Task: estimate the r2SCAN result for CaLa4Y(101) surface (space group P4/mmm) (slab thickness = 10.7 Å).
Answer: surface energy γ 0.80 J/m^2

Q: What does r2SCAN give for TeSe5(100) surface (space group C2) (slab thickness = 10.5 Å) (remark: doubtful: it includes the strain energy of another functional's geometry)?
A: The surface energy γ is 0.24 J/m^2.

Q: What does PBEsol give for CsRbPdS2(100) surface (space group Imm2) (slab thickness = 11.0 Å)?
A: The surface energy γ is 0.69 J/m^2.

Task: estimate the r²SCAN+D3(BJ) result for the (001) surface of Sc2ZnN (space group Cmcm) (4.4 Å film).
Answer: surface energy γ 1.67 J/m^2